First-principles data

monoclinic P2PtSr (space group P2/m), on the lattice of SrPtAs2 by OFR2 => theoretical band gap 0.00 eV
tetragonal CuOSY (space group P4/nmm), on the lattice of YCuOSe by HSE06 => theoretical band gap 2.51 eV